DFT results

hexagonal perovskite Ba5Ta4O15, arsenic at the oxygen position (site 3 of 3), 1 in 15 | DFT-r2SCAN (remark: doubtful) | total spin moment ms of the cell 0.125 μB | largest on-site spin moment 0.059 μB
SrRu2O6 (P-31m), iridium at the ruthenium position, 1 in 6 | DFT-PBEsol | total spin moment ms of the cell 1 μB | largest on-site spin moment 0.963 μB